Simulation summary

Task: estimate the r2SCAN result for Ni2CaSb2 (space group C2/m, no. 12).
Answer: mean Bader basin volume (Ca) 14.6 Å³, mean Bader basin volume (Ni) 15.7 Å³ and mean Bader basin volume (Sb) 27.4 Å³

Q: What does r2SCAN give for Cm4Se7S (space group P1, no. 1)?
A: The sizes of spin moments (with spin-orbit coupling, Cm) is 6.60 μB.

Task: estimate the r2SCAN+rVV10 result for NaCl-type barium polonide.
Answer: mean electron effective mass 0.37 electron masses

Task: estimate the r2SCAN result for Cr2CaP2 (space group I4/mmm, no. 139).
Answer: absorption of a small sphere in water (400 to 700 nm) 17 μm²/μm³ and absorption of a small sphere in water (700 to 1350 nm) 8.7 μm²/μm³

Task: estimate the r2SCAN result for Ga9Au2Ca3 (space group Immm, no. 71).
Answer: plasma frequency 3.84 eV, rms Fermi velocity 6.84 ×10⁵ m/s, resistivity times mean free path 24.5 ×10⁻¹⁶ Ω m², lowest plasma frequency 3.11 eV, highest plasma frequency 4.51 eV and resistivity times mean free path along best axis 18.6 ×10⁻¹⁶ Ω m²

Q: What does HSE06 give for K2TlRhF6 (space group Fm-3m)?
A: The calculated band gap is 4.23 eV.

Q: What does r2SCAN give for Ga12MnY3 (space group P4/mmm, no. 123)?
A: The bulk modulus is 71 GPa.

Q: What does r2SCAN+U give for CaFeVP4O14 (space group P1, no. 1)?
A: The electrons per atom (filled shells, O 2p) is 5.1 and the band centre from the valence band top (filled shells, O 2p) is -4.51 eV.

Q: What does r2SCAN give for VMg2SbO6 (space group R3, no. 146)?
A: The net magnetic moment is 0.00 μB per atom.

Task: estimate the r2SCAN result for ZnPd6Sb2 (space group P-62m, no. 189).
Answer: interband ε2 (3 eV) 12 and interband ε2 (5 eV) 7.0

Q: What does r2SCAN+rVV10 give for Sn2AgBaS4 (space group Cmcm, no. 63)?
A: The mean interband ε2 from 800 to 2500 nm is 4.0.

Q: What does r2SCAN+rVV10 give for Y6Ge2PTe3 (space group C2/m, no. 12)?
A: The interband ε2 (0.5 eV) is 1.3, the interband ε2 (0.75 eV) is 0.74, the interband ε2 (1 eV) is 1.7, the interband ε2 (1.25 eV) is 6.3, the interband ε2 (1.5 eV) is 11 and the interband ε2 (2 eV) is 9.8.